reaction H2* + Cl* → HCl* + H* on Si-terminated PtSi(011) (axes b < a < c) precovered with 6.3 Cl per nm², cell cross-section 1.58 nm^2 | harmonic transition-state theory on rev-vdW-DF2 (remark: this method missed its lab check on clean surfaces' barriers; the surface itself rearranges) | log10 of the backward rate constant in s⁻¹ (300 °C, per site at unit coverages): 5.3